We ran r²SCAN on iron at the gallium position in corundum-type Ga$_{2}$O$_{3}$ (charge q = 0, 2S = 5) and found that its on-site force constant of Fe along the softest direction is 14.3 eV/Å², its middle eigenvalue of the on-site force-constant matrix of Fe is 18.1 eV/Å² and its on-site IFC of Fe (stiffest axis) is 18.1 eV/Å².
When interstitial Fe in zinc-blende GeSi [F-43m] (ordered model, neutral, 2 unpaired electrons) is calculated with r²SCAN, the direction-independent on-site spring constant k of iron is 4.9 eV/Å².
We ran PBEsol on iron at an interstitial site in wurtzite AlN (defect charge of +2) and found that its on-site force constant of Fe along the softest direction is 20.3 eV/Å², its middle eigenvalue of the on-site force-constant matrix of Fe is 28.7 eV/Å² and its on-site IFC of Fe (stiffest axis) is 28.7 eV/Å².
We ran PBEsol on iron at the zinc position in zinc indium gallium oxide (ZnInGaO$_{4}$) [R3m] (ordered configuration, +1 charge state, 5 unpaired spins) (remark: its small supercell probably lowers the symmetry) and found that its on-site force constant of Fe along the softest direction is 16.1 eV/Å², its middle eigenvalue of the on-site force-constant matrix of Fe is 17.2 eV/Å² and its on-site IFC of Fe (stiffest axis) is 17.2 eV/Å².
We ran r²SCAN on Fe on C's site in 3C-SiC [F-43m] (charge +2, 2 unpaired electrons, Fe relaxed off the site, like an interstitial beside a vacancy) and found that its on-site force constant of Fe along the softest direction is 6.8 eV/Å², its middle eigenvalue of the on-site force-constant matrix of Fe is 20.8 eV/Å² and its on-site IFC of Fe (stiffest axis) is 20.8 eV/Å².
We ran HSE06 on iron at an interstitial site in cubic diamond (C) (defect charge of -2) (remark: from a small supercell, whose images affect the defect strongly) and found that its on-site force constant of Fe along the softest direction is 40.8 eV/Å², its middle eigenvalue of the on-site force-constant matrix of Fe is 59.2 eV/Å² and its on-site IFC of Fe (stiffest axis) is 85.1 eV/Å².
We ran HSE06 on Fe on Ga's site in zinc-blende GaAs [F-43m] (neutral, 5 unpaired electrons) (remark: its small supercell probably lowers the symmetry) and found that its on-site force constant of Fe along the softest direction is 8.9 eV/Å², its middle eigenvalue of the on-site force-constant matrix of Fe is 8.9 eV/Å² and its on-site IFC of Fe (stiffest axis) is 9.1 eV/Å².
When iron at the aluminum position in zinc blende AlAs (q = -1, spin state 2S = 4) is calculated with r²SCAN, the on-site force constant of Fe along the softest direction is 8.0 eV/Å², the middle eigenvalue of the on-site force-constant matrix of Fe is 8.0 eV/Å² and the on-site IFC of Fe (stiffest axis) is 8.2 eV/Å².